Computed values

We ran DFT-PBEsol on Ir5MoSi4 (P4/mmm) and found that its minimum optical phonon frequency ω_min at the Γ point (imaginary modes negative) is -27.88 1/cm.

We ran DFT-PBEsol on PtTi2ZrSi4 (Pm) ((001) in-plane biaxial strain of +1.6%) and found that its cell volume per atom is 15.4 Å^3/atom.